RPBE//rev-vdW-DF2 gives SiH3Cl/CoSi(100) (Co/Si termination, acac precoverage 2.6 × 10¹⁴ cm⁻²) (1.56 nm² cell, acac: acetylacetonate) (remark: the same calculation in rev-vdW-DF2 missed its lab check on clean surfaces; it may split as it lands; the clean surface's cell may differ in width) a change in E_ads with respect to the pristine surface (positive = less strongly bound) of 1.07 eV.
RPBE//rev-vdW-DF2 gives SiCl* on Mo3Si(110) (Si-terminated) with 8.9 C per nm² pre-adsorbed (surface cell area 1.35 nm²) (remark: the same calculation in rev-vdW-DF2 missed its lab check on clean surfaces; the surface itself rearranges; the layer rearranges into a higher form than its reference, and a lower one may exist; may include a further rebuilding of the surface; the clean surface was searched harder than the layer) a change in E_ads with respect to the pristine surface (positive = less strongly bound) of 0.71 eV.
rev-vdW-DF2 predicts that Rh(MeCp) adsorbed on Rh(211) precovered with 5.6 O per nm² (surface cell area 1.07 nm²) (remark: this method missed its lab check on clean surfaces; an adsorbate's ring lies on the surface, and has nearly left its metal; the search may have missed a lower arrangement of the layer; it binds differently on the clean surface) has a change in E_ads with respect to the pristine surface (positive = less strongly bound) of 0.59 eV.
r2SCAN+rVV10//rev-vdW-DF2 gives HCOO* on hfac-precovered Ru(0001) (1.3 hfac/nm²) (1.59 nm² cell, hfac: hexafluoroacetylacetonate) (remark: the same calculation in rev-vdW-DF2 missed its lab check on clean surfaces; the clean surface's cell may differ in width) a change in E_ads with respect to the pristine surface (positive = less strongly bound) of -0.17 eV.